First-principles data

Ni diffusion along the Σ7 (321)[-111] symmetric tilt grain boundary in bcc W was studied in DFT-PBEsol (remark: the same calculation in r2SCAN missed its lab check), where its E_m^[-111] (Ni interstitial/interstitialcy) equals 0.45 eV and its E_m^[1-45] (Ni interstitial/interstitialcy) equals 3.83 eV.